Sn2Ge2SeTe3 (Cm), Br substituting for Te (site 3 of 3), 8.33% Br by r²SCAN => lattice constant a 15.11 Å, lattice constant b 4.283 Å, lattice constant c 7.403 Å, mean distance from the doped site to its 6 nearest neighbours 3.233 Å, change in volume per atom 0.227 %
Ni3AgSn2Bi (Cm) by r²SCAN => lattice constant a 12.28 Å, lattice constant b 4.195 Å, lattice constant c 5.068 Å, density 9.695 g/cm³, mean distance to the nearest neighbour 2.579 Å, β of the conventional cell 106.6 °